DFT results

## Mn₄ZnCaSe₈ (F4̄3m, No. 216)
vdW-DF results
remark: not the ground state; doubtful: it includes the strain energy of another functional's geometry
energy relative to the composition-weighted average of ZnMn₂Se₄ and CaMn₂Se₄ in their Fd3̄m forms: 0.956 meV/atom